According to HSE06 on r2SCAN geometries, a Zn atom (bonded to 4 O; to 5 O without the defect; 3.58 Å from the defect) at interstitial H (charge -1; as a hydroxyl; nearest metals Ga at 2.3 Å, Zn at 2.4 Å, Zn at 2.7 Å, Ga at 2.8 Å and In at 2.9 Å) in amorphous InGaZnO4 of low density (5.53 g/cm³) (remark: such values missed their lab check; a learned potential made the glass; metals trap two of the electrons, and in HSE06 such forms are almost never as stable as charge +1) has a quadrupole coupling C_Q of ⁶⁷Zn of -19.7 MHz.